The reaction O-H* + O-AlMeCl* → (O)2AlCl* + CH4 (later ligand exchange; following O-H* + AlMe2Cl → O-AlMeCl* + CH4; the grafted Al is bonded to one O and two OH of the surface) on OH-terminated α-Al₂O₃(0001) with a bridging-OH coverage of 15.3 per nm² (A = 1.37 nm² per surface cell) was studied in transition-state theory on HSE06-D3(BJ)//r²SCAN+rVV10 (remark: r2SCAN+rVV10 missed its lab check on barriers), where its log10 of the rate constant of crossing the barrier in s⁻¹ (100 °C) equals 6.0, its log10 of the rate constant of crossing the barrier in s⁻¹ (200 °C) equals 7.4, its log10 of the rate constant of crossing the barrier in s⁻¹ (300 °C) equals 8.3 and its log10 of the rate constant of crossing the barrier in s⁻¹ (400 °C) equals 9.0.

The reaction H* + H* → H2(g) (recombinative desorption) at the two atoms of one dimer (Ge-H and Ge-H) on H-terminated Ge(001)-(2×1) under −1.5% in-plane strain (A = 2.48 nm² per surface cell) was studied in transition-state theory on HSE06-D3(BJ)//r²SCAN+rVV10 with a ωB97M-V cluster correction (remark: r2SCAN+rVV10 missed its lab check on barriers), where its log10 of the rate constant of crossing the barrier in s⁻¹ (300 °C) equals -8.1, its log10 of the rate constant of crossing the barrier in s⁻¹ (400 °C) equals -4.8 and its log10 of the rate constant of crossing the barrier in s⁻¹ (500 °C) equals -2.4.